Calculated properties

Within r²SCAN ΔSCF on r²SCAN+rVV10 geometries, a C atom (bonded to O and 3 C; one of 4 alike) of intact adsorbed Hf(OtBu)4 on Ru(0001) surface with a 1/4 ML p(2×2) oxygen adlayer in hcp hollow sites (adsorbed at a surface density of 0.57 × 10¹⁴ per cm²) (remark: not checked against measurements; a bond of the surface opens) is found to have a core-level C 1s binding-energy shift (relative to C bonded to O and 3 C in gaseous Hf(OtBu)4, after adding the adsorbate-free surface's work function) of -0.36 eV, an initial-state part of the C 1s shift (relative to C bonded to O and 3 C in gaseous Hf(OtBu)4, after adding the adsorbate-free surface's work function) of 1.03 eV and a final-state (screening) part of the C 1s shift (relative to C bonded to O and 3 C in gaseous Hf(OtBu)4, after adding the adsorbate-free surface's work function) of -1.39 eV.
Within rev-vdW-DF2//r²SCAN+rVV10, the reaction O-H* + HfCl4 → O-HfCl3* + HCl (first ligand exchange) on hydroxylated monoclinic HfO2(-111) surface with terminal and bridging OH densities of 2.3 and 2.3 nm⁻², respectively (1.31 nm² supercell) (remark: not checked against measurements; other bonds change too) is found to have an energy of adsorption before reaction, with negative values for bound states of -2.45 eV.
The reaction N-H* + InMe3 → N-InMe2* + CH4 (first ligand exchange) on amorphous Si3N4 with 4.3 NH2 and 4.3 NH per nm² (1.16 nm² cell) was studied in r²SCAN+rVV10 (remark: one patch of a glass that a learned potential made), where its Hirshfeld partial charge of the reacting H at the TS equals 0.04 e, its Hirshfeld partial charge of the reacting In at the TS equals 0.53 e and its Hirshfeld partial charge of the reacting C at the TS equals -0.26 e.
Within rev-vdW-DF2, the reaction C6H6* → cyclo[CCHCHCHCHCH]* + H* on Ru/Si-terminated CsCl-type RuSi(110) precovered with 14.4 Si per nm² (supercell area of 0.97 nm²) is found to have a C-H bond length in the transition state (breaking bond) of 1.34 Å, an imaginary frequency of the transition state (magnitude, rigid slab) of 728 cm-1, a net Bader charge on the adsorbate in the activated complex of -0.49 e and a ZPVE correction to the forward barrier height of -0.18 eV.
Within rev-vdW-DF2, the band of the symmetric C-H stretch of CH3 bonded to In (2 modes per cell) at the reacting site after the step O-SiMe3* + InMe3 → O-InMe2* + SiMe4 (earlier: SiMe3(NMe2) binds at O-H and loses NMe2 as HNMe2) on hydroxylated (101) face of α-cristobalite SiO2 with 4.9 OH nm⁻² present as single silanols (1.6 nm² surface cell) (remark: not checked against measurements; the product may have lower forms) is found to have an IR intensity per cell with the field normal to the surface of 3.2 km/mol.
Molybdenum incorporated on the titanium sublattice in antiferrodistortive strontium titanium trioxide (charge +1, spin 1/2, about C1 symmetry, nucleus: Mo with 6 O at 1.86 to 2.02 Å, part of the defect and with the most spin) was studied in DFT-HSE06 (remark: transition-metal guests' couplings missed their lab check; some of the distortion may be the host's own; the orbital term is left out, and may be large), where its smallest-magnitude principal value of the ⁹⁵Mo hyperfine tensor equals 54.3 MHz, its middle-magnitude principal component of the molybdenum-95 hyperfine interaction equals 54.6 MHz, its ⁹⁵Mo hyperfine A-tensor eigenvalue with the largest absolute value equals 150 MHz and its ⁹⁵Mo Fermi-contact coupling AFC (core-polarization part) equals 17.0 MHz.
The reaction OH(surface) + HBr(g) → Br(surface) + H2O(g) on GaN(10-10), with one OH on each top Ga and one H on each top N, after replacing 4.1 OH per nm² by Br (0.99 nm² cell) was studied in RPBE//r²SCAN+rVV10 (remark: not checked against measurements), where its average reaction energy from zero to this coverage equals -0.39 eV and its average ΔE of reaction over the coverage range from 2.0 per nm² to the present coverage equals -0.27 eV.
Interstitial Ti in trigonal Te [P3121] was studied in DFT-HSE06 (remark: a lower state may be missing; a further charge may be stable; this method missed its lab check), where its lowest charge state that is stable equals 0.00 e.
Ca on Y's site next to interstitial H in cubic Y2O3 [Ia-3] (charge -1, spin 1/2, on the Y site with 6 O at a mean 2.28 Å, about C1 symmetry, nucleus: O with 4 Y at 2.26 to 2.31 Å and 1 H at 2.51 Å, 2.51 Å from the atom with the most spin) was studied in r²SCAN on HSE06 geometries (remark: this charge is never the stable one), where its ¹⁷O quadrupole coupling constant equals -0.92 MHz and its spin-up minus spin-down electron count in the atom's Voronoi cell equals 0.053 electrons.
Antimony incorporated on the niobium sublattice in hexagonal niobium disilicide [P6222] (chemical-potential range limited by precipitation of the pure elements or by vacancies forming spontaneously, without other compounds as competing phases) was studied in DFT-r2SCAN (remark: not checked against measurements), where its heat of solution of bulk antimony at the Nb-rich limit equals 6.25 eV and its heat of solution of bulk antimony at the Si-rich limit equals 4.65 eV.
Within r²SCAN+rVV10//rev-vdW-DF2, the splitting of surface-bound SiH4 into surface-bound SiH3 and H on the Ni/Si-terminated (111) face of NiSi already carrying 8.6 CO adsorbates per square nanometer (supercell area of 1.16 nm²) (remark: the same calculation in rev-vdW-DF2 missed its lab check on clean surfaces' barriers; the surface itself rearranges; the layer rearranges into a higher form than its reference, and a lower one may exist; the barrier may be too low, as DFT didn't follow the whole path) is found to have an energy barrier for the surface reaction from the adsorbed initial state of 1.10 eV, an ETS − E(separately adsorbed products) of 1.55 eV and an Ea,app (from the gas-phase reactant) of 0.82 eV.
an unsupported (110) slab of rutile TiO2 (space group P42/mnm) containing 6 cation layers (p(2×1), clean surfaces, 1 Al on Ti sites plus 1 H interstitial per 38 Å², dopants in the top cation layer) was studied in PBEsol on r²SCAN+rVV10 geometries (remark: the same calculation in r2SCAN+rVV10 missed its lab check), where its ΔE_seg vs. mid-slab site (< 0 if segregation is favored) equals -0.103 eV per Al.